First-principles data

r2SCAN+SOC predicts that free holes in CdHg$_2$S$_3$ in Cmc2$_1$ (remark: The undoped crystal's own electrons and holes change the coefficient by 10 μV/K or more up to 10¹⁸ per cm³ at 600 K and up to 10¹⁹ at 900 K, and the second set's often at heavier doping and lower temperature too. Those values, of which some even have their sign reversed, hang on the gap, and on giving electrons and holes the same relaxation time. r2SCAN usually makes a gap too narrow. HSE06 gives these bands a gap of 1.02 eV) has a thermoelectric power at 600 K and a carrier density of 1e+18 cm⁻³ of 258 μV/K, a thermoelectric power at 600 K and a carrier density of 1e+19 cm⁻³ of 449 μV/K, a thermoelectric power at 600 K and a carrier density of 1e+20 cm⁻³ of 265 μV/K and a thermoelectric power at 600 K and a carrier density of 1e+21 cm⁻³ of 107 μV/K.
HSE06+SOC predicts that holes in SiTe2 in P21/c has a thermoelectric power at 600 K and a carrier density of 1e+18 cm⁻³ of 530 μV/K, a thermoelectric power at 600 K and a carrier density of 1e+19 cm⁻³ of 337 μV/K, a thermoelectric power at 600 K and a carrier density of 1e+20 cm⁻³ of 179 μV/K and a thermoelectric power at 600 K and a carrier density of 1e+21 cm⁻³ of 92 μV/K.
r2SCAN+SOC predicts that electron transport in PdCuRbSe$_5$ in P2$_1$/m (remark: The undoped crystal's own electrons and holes change the coefficient by 10 μV/K or more up to 10¹⁸ per cm³ at 900 K, and the second set's often at heavier doping and lower temperature too. Those values hang on the gap, and on giving electrons and holes the same relaxation time. r2SCAN usually makes a gap too narrow. HSE06 gives these bands a gap of 1.75 eV) has a thermoelectric power at 600 K and a carrier density of 1e+18 cm⁻³ of -654 μV/K, a thermoelectric power at 600 K and a carrier density of 1e+19 cm⁻³ of -456 μV/K, a thermoelectric power at 600 K and a carrier density of 1e+20 cm⁻³ of -262 μV/K and a thermoelectric power at 600 K and a carrier density of 1e+21 cm⁻³ of -103 μV/K.
r2SCAN+SOC predicts that electron transport in In$_3$ScS$_6$ in R3 has a thermoelectric power at 600 K and a carrier density of 1e+18 cm⁻³ of -540 μV/K, a thermoelectric power at 600 K and a carrier density of 1e+19 cm⁻³ of -344 μV/K, a thermoelectric power at 600 K and a carrier density of 1e+20 cm⁻³ of -168 μV/K and a thermoelectric power at 600 K and a carrier density of 1e+21 cm⁻³ of -87 μV/K.
HSE06+SOC predicts that electrons in BaSe2S in P-421m has a thermoelectric power at 600 K and a carrier density of 1e+18 cm⁻³ of -557 μV/K, a thermoelectric power at 600 K and a carrier density of 1e+19 cm⁻³ of -360 μV/K, a thermoelectric power at 600 K and a carrier density of 1e+20 cm⁻³ of -177 μV/K and a thermoelectric power at 600 K and a carrier density of 1e+21 cm⁻³ of -75 μV/K.
HSE06+SOC gives holes in SrCa(CO3)2 in Pmc21 a thermoelectric power at 600 K and a carrier density of 1e+18 cm⁻³ of 797 μV/K, a thermoelectric power at 600 K and a carrier density of 1e+19 cm⁻³ of 598 μV/K, a thermoelectric power at 600 K and a carrier density of 1e+20 cm⁻³ of 400 μV/K and a thermoelectric power at 600 K and a carrier density of 1e+21 cm⁻³ of 202 μV/K.
HSE06+SOC gives holes in Ba2La3Si3O12F in P63/m (remark: The holes are so heavy that they may hop rather than move in bands, which the calculation assumes) a thermoelectric power at 600 K and a carrier density of 1e+18 cm⁻³ of 762 μV/K, a thermoelectric power at 600 K and a carrier density of 1e+19 cm⁻³ of 564 μV/K, a thermoelectric power at 600 K and a carrier density of 1e+20 cm⁻³ of 367 μV/K and a thermoelectric power at 600 K and a carrier density of 1e+21 cm⁻³ of 181 μV/K.
r2SCAN+SOC gives electron transport in PtCaGe$_2$ in Immm (remark: The undoped crystal's own electrons and holes change the coefficient by 10 μV/K or more up to 10²⁰ per cm³ at 300 K, up to 10²¹ at 600 K and up to 10²¹ at 900 K, and the second set's often at heavier doping and lower temperature too. Those values hang on the overlap, and on giving electrons and holes the same relaxation time. HSE06 gives these bands no gap) a thermoelectric power at 600 K and a carrier density of 1e+18 cm⁻³ of -11 μV/K, a thermoelectric power at 600 K and a carrier density of 1e+19 cm⁻³ of -11 μV/K, a thermoelectric power at 600 K and a carrier density of 1e+20 cm⁻³ of -11 μV/K and a thermoelectric power at 600 K and a carrier density of 1e+21 cm⁻³ of -7 μV/K.
r2SCAN+SOC gives electron transport in ordered Mg$_{0.125}$Zn$_{0.875}$O in P3m1 a thermoelectric power at 600 K and a carrier density of 1e+18 cm⁻³ of -396 μV/K, a thermoelectric power at 600 K and a carrier density of 1e+19 cm⁻³ of -207 μV/K and a thermoelectric power at 600 K and a carrier density of 1e+20 cm⁻³ of -69 μV/K.
r2SCAN+SOC predicts that holes in InAlSb2 in I-42d (remark: The undoped crystal's own electrons and holes change the coefficient by 10 μV/K or more up to 10¹⁸ per cm³ at 900 K, and the second set's often at heavier doping and lower temperature too. Those values hang on the gap, and on giving electrons and holes the same relaxation time. r2SCAN usually makes a gap too narrow. HSE06 gives these bands a gap of 1.15 eV) has a thermoelectric power at 600 K and a carrier density of 1e+18 cm⁻³ of 518 μV/K, a thermoelectric power at 600 K and a carrier density of 1e+19 cm⁻³ of 322 μV/K, a thermoelectric power at 600 K and a carrier density of 1e+20 cm⁻³ of 149 μV/K and a thermoelectric power at 600 K and a carrier density of 1e+21 cm⁻³ of 54 μV/K.
HSE06+SOC predicts that electrons in ScInS3 in Cmc21 has a thermoelectric power at 600 K and a carrier density of 1e+18 cm⁻³ of -704 μV/K, a thermoelectric power at 600 K and a carrier density of 1e+19 cm⁻³ of -506 μV/K, a thermoelectric power at 600 K and a carrier density of 1e+20 cm⁻³ of -312 μV/K and a thermoelectric power at 600 K and a carrier density of 1e+21 cm⁻³ of -130 μV/K.
HSE06+SOC predicts that electron transport in ZrSr$_2$BaO$_5$ in Immm has a thermoelectric power at 600 K and a carrier density of 1e+18 cm⁻³ of -632 μV/K, a thermoelectric power at 600 K and a carrier density of 1e+19 cm⁻³ of -434 μV/K, a thermoelectric power at 600 K and a carrier density of 1e+20 cm⁻³ of -244 μV/K and a thermoelectric power at 600 K and a carrier density of 1e+21 cm⁻³ of -91 μV/K.
r2SCAN+SOC predicts that free holes in Au$_2$ZnO$_4$ in I4$_1$/a has a thermoelectric power at 600 K and a carrier density of 1e+18 cm⁻³ of 761 μV/K, a thermoelectric power at 600 K and a carrier density of 1e+19 cm⁻³ of 563 μV/K, a thermoelectric power at 600 K and a carrier density of 1e+20 cm⁻³ of 364 μV/K and a thermoelectric power at 600 K and a carrier density of 1e+21 cm⁻³ of 165 μV/K.
r2SCAN+SOC predicts that electrons in PdGeO4 in C2/m has a thermoelectric power at 600 K and a carrier density of 1e+18 cm⁻³ of -714 μV/K, a thermoelectric power at 600 K and a carrier density of 1e+19 cm⁻³ of -516 μV/K, a thermoelectric power at 600 K and a carrier density of 1e+20 cm⁻³ of -320 μV/K and a thermoelectric power at 600 K and a carrier density of 1e+21 cm⁻³ of -156 μV/K.
r2SCAN+SOC gives electron transport in Zn$_2$MgN$_2$ in P-3m1 (remark: The undoped crystal's own electrons and holes change the coefficient by 10 μV/K or more up to 10¹⁸ per cm³ at 900 K, and the second set's often at heavier doping and lower temperature too. Those values hang on the gap, and on giving electrons and holes the same relaxation time. r2SCAN usually makes a gap too narrow. HSE06 gives these bands a gap of 1.45 eV) a thermoelectric power at 600 K and a carrier density of 1e+18 cm⁻³ of -310 μV/K, a thermoelectric power at 600 K and a carrier density of 1e+19 cm⁻³ of -139 μV/K and a thermoelectric power at 600 K and a carrier density of 1e+20 cm⁻³ of -48 μV/K.
r2SCAN+SOC gives free holes in triclinic disilver dimolybdate a thermoelectric power at 600 K and a carrier density of 1e+18 cm⁻³ of 758 μV/K, a thermoelectric power at 600 K and a carrier density of 1e+19 cm⁻³ of 559 μV/K, a thermoelectric power at 600 K and a carrier density of 1e+20 cm⁻³ of 362 μV/K and a thermoelectric power at 600 K and a carrier density of 1e+21 cm⁻³ of 175 μV/K.
HSE06+SOC predicts that electron transport in Cu$_2$Bi$_2$O$_2$TeSe in P4mm has a thermoelectric power at 600 K and a carrier density of 1e+18 cm⁻³ of -42 μV/K, a thermoelectric power at 600 K and a carrier density of 1e+19 cm⁻³ of -172 μV/K and a thermoelectric power at 600 K and a carrier density of 1e+20 cm⁻³ of -110 μV/K.
r2SCAN+SOC predicts that electron transport in β-quartz-type beryllium difluoride has a thermoelectric power at 600 K and a carrier density of 1e+18 cm⁻³ of -532 μV/K, a thermoelectric power at 600 K and a carrier density of 1e+19 cm⁻³ of -335 μV/K and a thermoelectric power at 600 K and a carrier density of 1e+20 cm⁻³ of -152 μV/K.
r2SCAN+SOC gives free holes in Al$_2$Zn$_2$S$_5$ in P2$_1$ a thermoelectric power at 600 K and a carrier density of 1e+18 cm⁻³ of 706 μV/K, a thermoelectric power at 600 K and a carrier density of 1e+19 cm⁻³ of 508 μV/K, a thermoelectric power at 600 K and a carrier density of 1e+20 cm⁻³ of 313 μV/K and a thermoelectric power at 600 K and a carrier density of 1e+21 cm⁻³ of 142 μV/K.
HSE06+SOC gives free holes in aluminum orthotantalate in Pnc2 a thermoelectric power at 600 K and a carrier density of 1e+18 cm⁻³ of 717 μV/K, a thermoelectric power at 600 K and a carrier density of 1e+19 cm⁻³ of 519 μV/K, a thermoelectric power at 600 K and a carrier density of 1e+20 cm⁻³ of 322 μV/K and a thermoelectric power at 600 K and a carrier density of 1e+21 cm⁻³ of 141 μV/K.
HSE06+SOC gives holes in Ca5Sb3F in I4/mcm a thermoelectric power at 600 K and a carrier density of 1e+18 cm⁻³ of 452 μV/K, a thermoelectric power at 600 K and a carrier density of 1e+19 cm⁻³ of 260 μV/K and a thermoelectric power at 600 K and a carrier density of 1e+20 cm⁻³ of 113 μV/K.
r2SCAN+SOC gives electrons in BaLa2O4 in Pnma a thermoelectric power at 600 K and a carrier density of 1e+18 cm⁻³ of -574 μV/K, a thermoelectric power at 600 K and a carrier density of 1e+19 cm⁻³ of -377 μV/K, a thermoelectric power at 600 K and a carrier density of 1e+20 cm⁻³ of -188 μV/K and a thermoelectric power at 600 K and a carrier density of 1e+21 cm⁻³ of -45 μV/K.
HSE06+SOC gives electron transport in SbAsTe$_3$ in C2/m a thermoelectric power at 600 K and a carrier density of 1e+18 cm⁻³ of -190 μV/K, a thermoelectric power at 600 K and a carrier density of 1e+19 cm⁻³ of -338 μV/K, a thermoelectric power at 600 K and a carrier density of 1e+20 cm⁻³ of -173 μV/K and a thermoelectric power at 600 K and a carrier density of 1e+21 cm⁻³ of -47 μV/K.
HSE06+SOC predicts that free holes in α-yttrium sulfofluoride in P4/nmm has a thermoelectric power at 600 K and a carrier density of 1e+18 cm⁻³ of 632 μV/K, a thermoelectric power at 600 K and a carrier density of 1e+19 cm⁻³ of 435 μV/K, a thermoelectric power at 600 K and a carrier density of 1e+20 cm⁻³ of 246 μV/K and a thermoelectric power at 600 K and a carrier density of 1e+21 cm⁻³ of 99 μV/K.